Simulation summary

At the optB88-vdW//rev-vdW-DF2 level, CCO on Rh(100) (remark: the same calculation in rev-vdW-DF2 missed its lab check) shows an energy of formation from CH4(g), H2O(g) and H2(g) of 2.35 eV. According to RPBE//rev-vdW-DF2, CCCHO adsorbed on Ir(100) (remark: the same calculation in rev-vdW-DF2 missed its lab check) has an energy of formation from CH4(g), H2O(g) and H2(g) of 5.05 eV. At the HISS level, a near-interface hydrogen interstitial in SiO2/4H-SiC(11-20) (6.8 Å into the 4H-SiC from interface 1, bonded to 1 C + 1 Si at charge +1, bonded to 4 Si at charge -1, Fermi level at the VBM of 4H-SiC, against H2 molecules) (remark: one site in one model; not checked against measurements) shows a formation energy, charge state +1 of 0.36 eV and a formation energy, charge state 0 of 3.16 eV. At the r2SCAN+rVV10//rev-vdW-DF2 level, adsorbed CH3CH2O on Ru(0001) with preadsorbed C2H5 at 4.9 per nm² (supercell area of 1.02 nm²) (remark: the same calculation in rev-vdW-DF2 missed its lab check on clean surfaces; the layer has a lower arrangement that the search missed; the search may have missed a lower arrangement of the layer) shows an energy of formation from CH4(g), H2O(g) and H2(g) of 1.09 eV and a ΔE_ads relative to the clean surface (positive = weaker adsorption) of 0.37 eV.